formula  symmetry  system  theory  remark  result  measured
NaH3SeO5  Cc, monoclinic  -  DFT-PBEsol  -  Debye temperature from elastic wave velocities 307.7 K  -
zinc-blende aluminium arsenide(110) surface  -  10.1 Å slab  HSEsol  -  theoretical bandgap 1.40 eV  bulk AlAs (zincblende, F-43m): band gap 2.13 eV (300 K, indirect)
Al3In2As4Sb  Cm, monoclinic  -  PET-OMAD-S (machine-learned potential)  -  polycrystalline transverse sound velocity 2.479 km s⁻¹; Debye temperature from elastic wave velocities 277.6 K  -
WP2  C2/m  (100) surface, 14.8 Å film  MACE-MPA-0 (machine-learned potential)  -  surface energy σ 1.61 J/m^2  -
Pb6C4SnGe  C2, monoclinic  -  DFT-PBE  -  average volume per atom 24.1 Å^3/atom  -
2H-WS2  P63/mmc  sheet, 1 layer  r²SCAN+rVV10  doubtful: it includes the strain energy of another functional's geometry  formation enthalpy -0.90 eV per atom  -
Sn3GeO8  Immm, orthorhombic  Sn-site Bi (site 2 of 2), site fraction 1/6  revPBE  doubtful  net spin magnetization integrated over the cell 0.075 μ_B; largest local magnetic moment (spin contribution) 0.014 μ_B  -
WMoSSe3  Cm  Sb substituting for S (next to 1 Mo and 2 W), 1 in 4  DFT (r2SCAN)  doubtful: it includes the strain energy of another functional's geometry  substitution energy E_sub 2.73 eV  -